| Compound | Space group | Case | Functional | Energy relative to the unstrained cell [meV/atom] | Mean in-plane stress, positive in tension [GPa] |
|---|---|---|---|---|---|
| Sn2CGe | P63mc | -1.2% biaxial strain in the (10-10) plane | PET-OMat-S (machine-learned potential) | 2.442 | -1.385 |